DFT results

With r2SCAN+rVV10, we obtain for the reaction O-H* + AlH3(NMe3) → O-AlH2(NMe3)* + H2 (AlH3(NMe3) = trihydrido(trimethylamine)aluminium) at a full inhibitor layer of (dimethylamino)trimethylsilane (bound by SiMe3(NMe2) + H* → SiC3H9* + C2H7N; 2.8 per nm²), less one molecule per cell, on a-SiO2 with an OH site density of 4.1 sites/nm² (slab cell with a surface area of 1.45 nm²) (remark: one patch of a glass that a learned potential made; the slab has a lower form) a transition-state H–H distance between the reacting atoms of 0.98 Å, a shorter reacting Al-O distance at the transition state of 2.07 Å, a longer of the two Al-O distances involved in the reaction at the transition state of 2.49 Å, a length of the reacting O–H bond in the transition-state structure of 1.23 Å and a length of the reacting Al–H bond in the transition-state structure of 1.77 Å.
Calculations on MoCl5 adsorbed on a full inhibitor layer of butanethiol (bound by BuSH → C4H9S* + ½ H2; 5.3 per nm²), less one molecule per cell, on W(110) + (2×1)-O(3-fold hollow) at θ = 1/2 (slab cell with a surface area of 1.70 nm²) with transition-state theory on r2SCAN+rVV10 (remark: not checked against measurements; each molecule is taken to wait as the bound ion; the adsorbed precursor is ionized, so this holds only at about one per cell; the reference layer relaxed to a lower form; with estimated vibrations) yield an Arrhenius Ea for molecular desorption at 400 °C of 1.73 eV, a log10 of the frequency factor for molecular desorption in s⁻¹ at 400 °C of 16.8, a base-10 logarithm of the rate constant for desorption of the intact molecule in s⁻¹ at 250 °C of 0.2, a base-10 logarithm of the rate constant for desorption of the intact molecule in s⁻¹ at 400 °C of 3.9 and a base-10 logarithm of the rate constant for desorption of the intact molecule in s⁻¹ at 550 °C of 6.3.
With r2SCAN+rVV10, we obtain for HfCl4 adsorbed on a full inhibitor layer of HCOOH (bound by HCOOH + OH* → CHO2* + H2O; 6.7 per nm²) on amorphous HfO2 with 6.7 OH per nm² (1.19 nm² cell) (remark: one patch of a glass that a learned potential made) a d_min(Hf_molecule–O_inhibitor) of 2.19 Å and a height of the precursor Hf atom above the topmost heavy atom of the undisturbed layer of 2.2 Å.
With transition-state theory on optB88-vdW//r2SCAN+rVV10, we obtain for the reaction [C4H3S]* + Mo(CO)6 → [C4H3S]Mo(CO)5* + CO at a full inhibitor layer of thiophene (bound by thiophene → C4H3S* + ½ H2; 3.9 per nm²) on clean (100) surface of TiN (supercell area 1.78 nm², p_gas = 10 Pa) (remark: not checked against measurements; its electronic state is in doubt; other bonds change too; with estimated vibrations) a log10(net TOF / s⁻¹) at 150 °C, without competing reactions of -8.3, a log10(net TOF / s⁻¹) at 250 °C, without competing reactions of -7.1 and a log10(net TOF / s⁻¹) at 350 °C, without competing reactions of -6.2.
Calculations on the reaction HfCpCl3 → Hf(C5H5)Cl2* + Cl* (HfCpCl3 = trichloro(cyclopentadienyl)hafnium) at a full inhibitor layer of bis(dimethylamino)dimethylsilane (bound by SiMe2(NMe2)2 → SiC6H17N2* + ½ H2; 1.9 per nm²) on bare Ru(0001) surface (supercell area 1.57 nm², p_gas = 10 Pa) with transition-state theory on optB88-vdW//r2SCAN+rVV10 (remark: not checked against measurements; from a constrained structure, not a true saddle; the inhibitors move aside, over an unknown barrier; the top may be a constrained point on the way into the layer; with estimated vibrations) yield a log10(net TOF / s⁻¹) at 150 °C, without competing reactions of -9.6, a log10(net TOF / s⁻¹) at 250 °C, without competing reactions of -8.1 and a log10(net TOF / s⁻¹) at 350 °C, without competing reactions of -7.3.